Computed values

tetragonal strontium titanium trioxide (No. 140), Cr_Ti, charge +1, spin 1/2, about C1 symmetry, nucleus: Ti with 6 O at 1.83 to 2.09 Å, 3.94 Å from the atom with the most spin by DD-PBE0 on HSE06 geometries (remark: not checked against measurements; some of the distortion may be the host's own; the sign means little, as η is near 1) → nuclear quadrupole coupling constant CQ of ⁴⁷Ti -3.28 MHz